Calculated properties

Formula & Space group & System & Theory & Remark & Result \\
\hline
alpha-alumina & R$\bar{3}$c, #167 & defect pair of N incorporated on the O sublattice and Ca incorporated on the Al sublattice (NO–CaAl), charge +1, spin 1/2, about C1 symmetry, nucleus: O with 3 Al at 1.85 to 2.13 Å, 2.18 Å from the atom with the most spin & PBEsol on HSE06 geometries & this charge is never the stable one & isotropic hyperfine parameter a for ¹⁷O -78.7 MHz; anisotropic ¹⁷O hyperfine coupling constant b (A∥ = a + 2b) -42.3 MHz; eQV_zz/h at the ¹⁷O nucleus 3.41 MHz; spin density integrated over the atom's Voronoi cell 0.263 electrons \\
c-indium oxide & - & Ag incorporated on the In sublattice (AgIn), charge -1, spin 1/2, on the In site with 6 O at a mean 2.19 Å, about C2 symmetry, nucleus: Ag with 6 O at 2.12 to 2.52 Å, part of the defect and with the most spin & DFT-HSE06 & - & spin density integrated over the atom's Voronoi cell 0.512 electrons; net s-electron spin within the atom's projector augmented-wave sphere -0.006 electrons; atomic p spin population ρ$_{p}$ (PAW sphere) -0.004 electrons; N$_{d}$↑ − N$_{d}$↓ in the atom's PAW sphere 0.536 electrons \\
amorphous InGaO_x (In/Ga = 2/1) & - & O atom (bonded to 4 In; to 4 In and 1 Ga without the defect; 3.20 Å from the defect) at an O vacancy (charge +2; the missing O was bonded to 1 In and 2 Ga; nearest metals Ga at 2.6 Å, In at 2.7 Å, In at 2.9 Å, Ga at 2.9 Å and Ga at 3.5 Å) & DFT-r2SCAN & not checked against measurements; a learned potential made the glass; includes a lasting rearrangement of the glass; without the cell's charged background, about 0.2 eV higher per unit of positive charge; with the core hole its sign may differ & initial-state chemical shift of the O 1s binding energy from its mean in the defect-free film -0.62 eV; O 1s BE shift (initial state only, same atom, defective minus pristine) -0.19 eV \\
amorphous phase of In-Ga-Zn-O with 1:4:1 cation stoichiometry & - & O atom (bonded to 1 In and 2 Ga; 3.87 Å from the defect) at an O vacancy (charge 0; the missing O was bonded to 1 In and 2 Ga; nearest metals Ga at 1.8 Å, In at 1.8 Å, Ga at 2.6 Å, Ga at 3.3 Å and Ga at 3.3 Å) & DFT-r2SCAN & not checked against measurements; a learned potential made the glass; with the core hole its sign may differ & initial-state chemical shift of the O 1s binding energy from its mean in the defect-free film 0.43 eV; O 1s BE shift (initial state only, same atom, defective minus pristine) -0.10 eV \\
α-cristobalite SiO$_{2}$(101) bearing 4.9 single silanol groups per nm² & - & one impact of a neutral 25 eV Ar atom, normal incidence aimed 0.60 Å from H and 1.31 Å from O, these being 0.1 Å above and 0.3 Å below the top respectively, slab at 0 K & r2SCAN molecular dynamics & one trajectory, not a mean & max. Ar depth relative to the highest host atom (positive below, negative above) 4.13 Å; r$_{min}$(projectile–H) over the trajectory 1.51 Å; r$_{min}$(projectile–O) over the trajectory 1.89 Å; r$_{min}$(projectile–Si) over the trajectory 2.34 Å \\
ZnS(110) (B3 structure) with a partially dissociated H$_{2}$S layer (1:1 with surface Zn, one-third present as SH + H) & - & band of the free S-H stretch of weakly hydrogen-bonded SH2 bonded to Zn (one mode per cell) at the reacting site after the step S-H* + HfCl4 → S-HfCl3* + HCl, computational cell 1.2 nm² in area & r2SCAN+rVV10 & not checked against measurements; the product may have lower forms & IR intensity per cell from the dynamic dipole normal to the surface 0.4 km/mol \\
anatase (titanium dioxide) & - & defect pair of N incorporated on the O sublattice and N incorporated on the O sublattice (NO–NO), charge +1, spin 1/2, about Cs symmetry, nucleus: Ti with 4 O at 1.84 to 1.93 Å and 2 N at 1.90 to 2.23 Å, 2.23 Å from the atom with the most spin & DFT-HSE06 & this charge is never the stable one & spin density integrated over the atom's Voronoi cell 0.005 electrons; net s-electron spin within the atom's projector augmented-wave sphere -0.001 electrons; atomic p spin population ρ$_{p}$ (PAW sphere) -0.001 electrons; N$_{d}$↑ − N$_{d}$↓ in the atom's PAW sphere 0.005 electrons \\
the reaction Cu(acac)2* → Cu(CH3C(O)CHC(CH2)O)(acac)* + H* on Al-terminated θ-CuAl2(001) precovered with 1.6 CH3CH(CH2)CH3 per nm² & - & 1.83 nm² cell, acac: acetylacetonate & RPBE//rev-vdW-DF2 & the surface itself rearranges; counts from the reactant's rearranged layer & energy of the activated complex relative to the reactant in the gas phase -0.88 eV \\
O_N at the 180° (11$\bar{2}$0) domain wall in wurtzite GaN & - & inversion boundary with armchair structure, defects carrying charge +1, one in each 114 Å² of the wall plane & PBEsol on r2SCAN+rVV10 geometries & not checked against measurements; uncorrected for its images' field, which can attract the wall & defect–domain-wall binding energy (positive = attractive) 0.163 eV; magnitude of the defect energy difference between the two domains 0.000 eV \\
additional N atom in a-W$_{36}$Si$_{14}$N$_{50}$ & - & averaged over the simulated samples & DFT-r2SCAN & not checked against measurements; the glass itself settled at a site, which makes this unsure; a learned potential made the glass & ΔE$_{ZPE}$ for the solution energy at the most stable site from N$_{2}$(g) 0.04 eV \\
interstitial hydrogen in amorphous gallium zinc oxide (Ga:Zn = 1:5) & - & model 7 (150 atoms/cell) & r2SCAN + transition-state theory & a learned potential made the glass; the activation energy is too high, to judge by measurements & Arrhenius pre-exponential of the diffusivity as log10(D$_{0}$ in cm²/s), q = +1, T = 100–400 °C -0.9 \\
reconstructed m-HfO$_{2}$(001) (initially bare) with 8.5 per nm² of O→2 F substitutions & - & recoil ejection of HfF from the surface, kick along the outward surface normal applied to HfF as a unit, 1 Hf-O and 5 Hf-F surface bonds, Hf 1.57 Å beneath the topmost atom, 1.06 nm² supercell, T = 0 K & PBEsol on r2SCAN geometries & not checked against measurements & unrelaxed binding energy of HfF (cost of removal as a neutral unit, all atoms fixed) 20.62 eV \\
first transition state in the aqueous cleavage of the Si-O bond of Si(CH2OH)(OH)2-OSiH3 (a cluster model of a low-k film or a silane's monolayer) by water & - & 3 further explicit waters, in pure water, associative path; at this point: Si-O forms and 2 H transfers & B3LYP-D4/C-PCM & - & Si(central)–O(leaving) bond length 1.787 Å; magnitude of the imaginary frequency ν‡ 660 cm-1; forming Si–O bond distance 1.820 Å; angle between the incoming and leaving groups at the reaction center 179 degrees \\
Ge on Si's site near the interface of SiO2 on Si0.75Ge0.25(110) strained to Si & - & 5.0 Å into the amorphous SiO2 from interface 1, at a site bonded to 4 O, Fermi level at the VBM of Si0.75Ge0.25, against Ge and Si & DFT-HSE06 & one site in one model; not checked against measurements & ΔH$_{f}$ (q = 0) 3.78 eV \\
W(110)-(2×1)-O, 0.5 ML O in threefold hollow sites & - & recoil ejection of W from the surface, outward normal kick, W site with 10 W-W and 2 W-O bonds to the surface, 1.14 Å down from the uppermost atom, 1.13 nm² surface cell at 0 K & r2SCAN molecular dynamics & not checked against measurements; the free atom's calculated spin isn't the real one's & estimated kinetic energy remaining in the outward motion of W once free of the surface, given a recoil of 14.23 eV 0.29 eV; estimated kinetic energy remaining in the outward motion of W once free of the surface, given a recoil of 15.04 eV 1.02 eV; estimated kinetic energy remaining in the outward motion of W once free of the surface, given a recoil of 16.23 eV 2.07 eV \\
Si(100)(2×1) with two F atoms per dimer (one on each Si) & - & etch step (*Si)2(*SiF)SiF → the surface without it + SiF2(g) (SiF2 leaving, with its neighbour's F; doped with P; P in place of a subsurface Si, two bonds from the site), simulation box with 1.18 nm² in-plane area & rev-vdW-DF2//r2SCAN+rVV10 & not checked against measurements; a state is metallic, and so sensitive to the k-mesh; for the first to leave a perfect terrace; for very heavy doping, and the dopant's effect is uncertain by about 0.1 eV & reaction energy to the pre-desorption adsorbed state 3.18 eV \\
Hf–O bond cleavage in Hf(OH)$_{3}$-OHf(OH)$_{3}$ (a cluster model of HfO$_{2}$) by H$_{3}$PO$_{4}$ in aqueous solution & - & explicit solvation by 4 further H2O, 1 mol dm⁻³ etchant, mechanism in which the metal first coordinates the new ligand & PBE0-D3(BJ)/SMD//B3LYP-D4 & this method missed its lab check; includes the metal's uptake of water; the metal may hold too few waters; forms with a further bridge, which can be much lower, were left out & free energy of the pre-reaction complex with respect to the isolated reactants at 25 °C -126.2 kJ/mol; relative Gibbs energy of TS1 (Hf-O formation, 25 °C, separated reactants taken as zero) -80.6 kJ/mol; Gibbs free energy of the first intermediate (bond intact, new non-water ligand on the metal) relative to the separated reactants at 25 °C -139.5 kJ/mol; ΔG of the second intermediate vs. separated reactants (bond intact, new ligand other than H2O on the metal, 25 °C) -96.6 kJ/mol; relative Gibbs energy of TS3 (Hf-O scission, 25 °C, separated reactants = 0) -92.2 kJ/mol; ΔG(separated reactants → product complex) at 25 °C -119.7 kJ/mol \\
elementary step CH$_{3}$CH$_{2}$I* → CH$_{3}$CHI* + H* on Cl-covered Rh(111) with 6.0 preadsorbed Cl atoms per nm² & - & slab area 1.01 × 10⁻¹⁴ cm² per cell & rev-vdW-DF2 & - & breaking C-H bond distance at the TS 1.49 Å; absolute value of the transition-state imaginary frequency, frozen slab 849 cm-1; net Bader charge on the adsorbate in the activated complex 0.24 e; ZPE correction to the forward barrier -0.17 eV \\
the reaction SiH3N(C(CH3)(NCH(CH3)2))(CH(CH3)2)* → iPr-amd* + SiH3* on Ni/Si-terminated NiSi(111) & - & iPr-amd: N,N'-diisopropylacetamidinate & optB88-vdW//rev-vdW-DF2 & the same calculation in rev-vdW-DF2 missed its lab check; a lower, chelated state may have been missed & activation barrier relative to the adsorbed reactant 0.79 eV \\
4H-silicon carbide & - & defect pair of a Si-on-C antisite defect and Mg incorporated on the Si sublattice (SiC–MgSi), 4H polytype, charge +1, spin 1/2, on the hexagonal site of Si and the quasi-cubic site of C, about Cs symmetry, nucleus: Si with 4 C at 1.88 to 1.89 Å, 5.0 Å from the atom with the most spin, mean of 2 alike & DFT-HSE06 & this charge is never the stable one; the isotropic part lacks core polarization & weakest principal silicon-29 hyperfine coupling -11.9 MHz; ²⁹Si principal hyperfine coupling constant (intermediate in magnitude) -12.5 MHz; ²⁹Si principal hyperfine coupling constant of largest magnitude -19.5 MHz \\
amorphous InGaO_x (In/Ga = 3/1) & - & In atom (bonded to 5 O; 2.65 Å from the defect) at an O vacancy holding one H (charge +1; as H on metal; the missing O was bonded to 3 In and 1 Ga; nearest metals In at 2.0 Å, In at 2.1 Å, Ga at 2.1 Å, In at 2.7 Å and Ga at 3.7 Å) & DFT-r2SCAN & not checked against measurements; a learned potential made the glass; without the cell's charged background, about 0.2 eV higher per unit of positive charge; with the core hole its sign may differ & initial-state chemical shift of the In 1s binding energy from its mean in the defect-free film 0.52 eV; In 1s BE shift (initial state only, same atom, defective minus pristine) 0.28 eV \\
MoBr4 adsorbed on Mo(110) precovered with 7.1 CH3 per nm² & - & 1.12 nm² cell & RPBE//rev-vdW-DF2 & the same calculation in rev-vdW-DF2 missed its lab check on clean surfaces & binding energy to the surface (negative if bound) 1.40 eV \\
gaseous Bi(vinyl)3 & - & name: trivinylbismuth & G0W0@ωB97X-D3(BJ)//ωB97X-D3(BJ) & not checked against measurements & ionisation energy of occupied level 8, counted from the highest, degenerate levels grouped 17.2 eV; ionisation energy of occupied level 9, counted from the highest, degenerate levels grouped 18.5 eV; ionisation energy of occupied level 10, counted from the highest, degenerate levels grouped 19.6 eV; ionisation energy of occupied level 11, counted from the highest, degenerate levels grouped 23.7 eV; ionisation energy of occupied level 12, counted from the highest, degenerate levels grouped 24.1 eV \\
third intermediate (INT3) in the aqueous cleavage of the Si-N bond of SiF$_{3}$-N(SiH$_{3}$)$_{2}$, a silicon nitride cluster model, by the HF$_{2}$⁻ anion & - & 6 further explicit waters, etchant at 1 mol/L, associative path; at this point: adduct & B3LYP-D4/C-PCM & - & Si(central)–N(leaving) bond length 1.987 Å \\